Calculated properties

chlorine-terminated silicon (100)-(2×1) with singly capped dimer atoms and 6.8 × 10¹⁴ cm⁻² of fluorine in place of chlorine, recoil ejection of SiF from the surface, kick along the outward normal to the group SiF as a whole, which has 3 Si-Si bonds to the surface and whose Si lies 1.51 Å below the highest atom, 1.18 nm² cell at 0 K; r2SCAN (remark: Bader's method divides the host's own bonds unreliably); Bader partial charge on the recoil silicon atom before it is kicked: 0.82 e; average Bader charge on the bonded Si neighbours prior to recoil: 0.26 e